Computed values

According to DFT (r2SCAN), TcOs (P-6m2) has a field gradient Vzz (Tc) of -4.14 ×10²¹ V/m², a field gradient's asymmetry (Tc) of 0.00, a quadrupole coupling size (Tc) of 12.9 MHz and a highest NQR line (Tc) of 2.15 MHz. At the DFT (r2SCAN) level, YNiRh (Imma) shows a field gradient Vzz (Y) of -0.48 ×10²¹ V/m², a field gradient's asymmetry (Y) of 0.75, a field gradient Vzz (Ni) of -2.21 ×10²¹ V/m², a field gradient's asymmetry (Ni) of 0.52, a quadrupole coupling size (Ni) of 8.65 MHz and a highest NQR line (Ni) of 4.51 MHz. At the DFT (r2SCAN) level, molybdenum(VI) oxide (MoO3) (Pna21) shows a field gradient Vzz (Mo) of -9.14 ×10²¹ V/m², a field gradient's asymmetry (Mo) of 0.70, a quadrupole coupling size (Mo) of 4.86 MHz and a highest NQR line (Mo) of 1.35 MHz. According to r2SCAN+U, CoSnF4 (C2) has a field gradient Vzz (Sn) of -22.2 ×10²¹ V/m² and a field gradient's asymmetry (Sn) of 0.48. At the DFT (r2SCAN) level, TmTiO3Cl (C2/m) shows a field gradient Vzz (Ti) of -2.91 ×10²¹ V/m², a field gradient's asymmetry (Ti) of 0.85, a quadrupole coupling size (Ti) of 17.4 MHz, a highest NQR line (Ti) of 3.43 MHz, a field gradient Vzz (Cl) of 1.11 ×10²¹ V/m² and a field gradient's asymmetry (Cl) of 0.19. At the DFT (r2SCAN) level, Y2Ir3CuSi4 (P-4m2) shows a field gradient Vzz (Y) of 4.67 ×10²¹ V/m², a field gradient's asymmetry (Y) of 0.45, a field gradient Vzz (Cu) of 3.32 ×10²¹ V/m², a field gradient's asymmetry (Cu) of 0.00, a quadrupole coupling size (Cu) of 17.7 MHz and a highest NQR line (Cu) of 8.83 MHz. According to DFT (r2SCAN), CuSeS (Pmn21) has a field gradient Vzz (Cu) of -1.18 ×10²¹ V/m², a field gradient's asymmetry (Cu) of 0.15, a quadrupole coupling size (Cu) of 6.28 MHz, a highest NQR line (Cu) of 3.15 MHz, a field gradient Vzz (Se) of 41.5 ×10²¹ V/m² and a field gradient's asymmetry (Se) of 0.22. At the DFT (r2SCAN) level, Ti4NiIr3 (I4/mmm) shows a field gradient Vzz (Ti) of -0.70 ×10²¹ V/m², a field gradient's asymmetry (Ti) of 0.51, a quadrupole coupling size (Ti) of 4.18 MHz, a highest NQR line (Ti) of 0.872 MHz, a field gradient Vzz (Ni) of -1.55 ×10²¹ V/m² and a field gradient's asymmetry (Ni) of 0.00. According to DFT (r2SCAN), CaMgAg4Zn2 (R-3m) has a field gradient Vzz (Ca) of -0.90 ×10²¹ V/m², a field gradient's asymmetry (Ca) of 0.00, a quadrupole coupling size (Ca) of 0.891 MHz, a highest NQR line (Ca) of 0.191 MHz, a field gradient Vzz (Mg) of -0.10 ×10²¹ V/m² and a field gradient's asymmetry (Mg) of 0.00. According to DFT (r2SCAN), LaPdCd (P-62m) has a field gradient Vzz (La) of 3.22 ×10²¹ V/m², a field gradient's asymmetry (La) of 0.06, a quadrupole coupling size (La) of 16.0 MHz, a highest NQR line (La) of 3.44 MHz, a field gradient Vzz (Cd) of -2.29 ×10²¹ V/m² and a field gradient's asymmetry (Cd) of 0.94. According to r2SCAN+rVV10, C13H19ClINO (P-1) has a field gradient Vzz (O) of -17.4 ×10²¹ V/m², a field gradient's asymmetry (O) of 0.31, a quadrupole coupling size (O) of 10.8 MHz, a highest NQR line (O) of 3.17 MHz, a field gradient Vzz (N) of 2.03 ×10²¹ V/m² and a field gradient's asymmetry (N) of 0.62. At the r2SCAN+rVV10 level, TaMo2Te4Se2 (R3m) shows a field gradient Vzz (Ta) of -17.7 ×10²¹ V/m², a field gradient's asymmetry (Ta) of 0.04, a quadrupole coupling size (Ta) of 1357 MHz and a highest NQR line (Ta) of 291 MHz. At the r2SCAN+U level, Ca2RhPuO6 (P21/c) shows a field gradient Vzz (Ca) of -2.49 ×10²¹ V/m², a field gradient's asymmetry (Ca) of 0.56, a quadrupole coupling size (Ca) of 2.45 MHz, a highest NQR line (Ca) of 0.509 MHz, a field gradient Vzz (Rh) of 0.82 ×10²¹ V/m² and a field gradient's asymmetry (Rh) of 0.65. At the r2SCAN+rVV10 level, AuSnSe4 (C2/m) shows a field gradient Vzz (Sn) of 4.52 ×10²¹ V/m² and a field gradient's asymmetry (Sn) of 0.03. At the DFT (r2SCAN) level, La4Ni3Sn (Pmm2) shows a field gradient Vzz (Sn) of 3.69 ×10²¹ V/m² and a field gradient's asymmetry (Sn) of 0.85. At the DFT (r2SCAN) level, ZrTi2Co3 (P4/mmm) shows a field gradient Vzz (Zr) of -3.19 ×10²¹ V/m², a field gradient's asymmetry (Zr) of 0.00, a quadrupole coupling size (Zr) of 13.6 MHz, a highest NQR line (Zr) of 4.07 MHz, a field gradient Vzz (Ti) of 0.54 ×10²¹ V/m² and a field gradient's asymmetry (Ti) of 0.00. According to DFT (r2SCAN), AgZnAl4 (C2/m) has a field gradient Vzz (Ag) of 0.94 ×10²¹ V/m², a field gradient's asymmetry (Ag) of 0.28, a field gradient Vzz (Zn) of 1.23 ×10²¹ V/m², a field gradient's asymmetry (Zn) of 0.94, a quadrupole coupling size (Zn) of 3.64 MHz and a highest NQR line (Zn) of 0.972 MHz. At the r2SCAN+rVV10 level, CaAg2SnSe4 (I222) shows a field gradient Vzz (Ag) of -14.3 ×10²¹ V/m², a field gradient's asymmetry (Ag) of 0.76, a field gradient Vzz (Ca) of -2.22 ×10²¹ V/m², a field gradient's asymmetry (Ca) of 0.05, a quadrupole coupling size (Ca) of 2.19 MHz and a highest NQR line (Ca) of 0.470 MHz. According to DFT (r2SCAN), BaAu4Ga4 (P42/nmc) has a field gradient Vzz (Ba) of -5.76 ×10²¹ V/m², a field gradient's asymmetry (Ba) of 0.00, a quadrupole coupling size (Ba) of 32.9 MHz, a highest NQR line (Ba) of 16.4 MHz, a field gradient Vzz (Ga) of 1.89 ×10²¹ V/m² and a field gradient's asymmetry (Ga) of 0.00. According to DFT (r2SCAN), K2MoO3(SeO3) (P21/c) has a field gradient Vzz (Mo) of 9.64 ×10²¹ V/m², a field gradient's asymmetry (Mo) of 0.52, a quadrupole coupling size (Mo) of 5.13 MHz, a highest NQR line (Mo) of 1.47 MHz, a field gradient Vzz (Se) of -36.3 ×10²¹ V/m² and a field gradient's asymmetry (Se) of 0.27. At the DFT (r2SCAN) level, LiBiPt2O4 (P4/nmm) shows a field gradient Vzz (Li) of -0.04 ×10²¹ V/m², a field gradient's asymmetry (Li) of 0.00, a quadrupole coupling size (Li) of 0.039 MHz, a highest NQR line (Li) of 0.020 MHz, a field gradient Vzz (Bi) of -39.0 ×10²¹ V/m² and a field gradient's asymmetry (Bi) of 0.00. According to DFT (r2SCAN), PbScO2F (P4mm) has a field gradient Vzz (Pb) of -12.4 ×10²¹ V/m², a field gradient's asymmetry (Pb) of 0.00, a field gradient Vzz (Sc) of 5.88 ×10²¹ V/m², a field gradient's asymmetry (Sc) of 0.00, a quadrupole coupling size (Sc) of 31.3 MHz and a highest NQR line (Sc) of 6.70 MHz. At the DFT (r2SCAN) level, Sr2MgIn12 (P4/nbm) shows a field gradient Vzz (Sr) of -1.13 ×10²¹ V/m², a field gradient's asymmetry (Sr) of 1, a quadrupole coupling size (Sr) of 8.34 MHz, a highest NQR line (Sr) of 1.27 MHz, a field gradient Vzz (Mg) of -0.32 ×10²¹ V/m² and a field gradient's asymmetry (Mg) of 0.00. According to DFT (r2SCAN), L10 PdAu (P4/mmm) has a field gradient Vzz (Pd) of -2.51 ×10²¹ V/m², a field gradient's asymmetry (Pd) of 0.00, a quadrupole coupling size (Pd) of 40.0 MHz and a highest NQR line (Pd) of 12.0 MHz.